Simulation summary

interstitial C near the interface of Al2O3 on 4H-SiC(0001), 2.8 Å into the amorphous Al2O3 from interface 1, the Si face, (0001), of 4H-SiC against Al2O3, bonded to 1 Al + 2 O at charge +2, bonded to 2 Al + 1 H + 1 O at charge -2 by r2SCAN meta-GGA (remark: one site in one model; shallow levels aren't counted; its rebonding leaves an atom further out short of a bond; the defect moves or rebonds away from this site; its depth differs with its charge) -> stable charge state at the VBM of 4H-SiC 2 e, stable charge state for EF at the 4H-SiC conduction band minimum -2 e
C dangling bond (backed by three Si, a C adatom over a second-layer C) with added SH near the interface of SiO2 on the polar faces of 4H-SiC, 0.4 Å from interface 1 on the amorphous SiO2 side, Si-face (0001) 4H-SiC/SiO2 interface by TASK (remark: one site in one model; shallow levels aren't counted; a lower structure may be missing; the passivant also bonds to other atoms; the defect moves or rebonds away from this site; a nearby site is lower; a lower state of another sort isn't counted; its depth differs with its charge) -> stable charge state at the VBM of 4H-SiC 2 e, stable charge state for EF at the 4H-SiC conduction band minimum 0.00 e